At the GFN1-xTB (tight binding) level, HfS8Ti2Zr [Cmm2] (-1% biaxial strain in the (001) plane) (remark: doubtful: the gap is so narrow that the bands may be inverted) shows a hole effective mass (harmonic mean over directions) of 0.284 m0.

At the PBEsol level, Al5As6In [P3m1] shows a hole effective mass (harmonic mean over directions) of 0.245 m0.

At the LDA level, Cs2HgBr4 [P21] (on the lattice of Cs2HgI4) shows a hole effective mass (harmonic mean over directions) of 1.263 m0.

According to r²SCAN, lithium orthotantalate (Li3TaO4) [Pmn2_1] (remark: doubtful) has a hole effective mass (harmonic mean over directions) of 3.638 m0.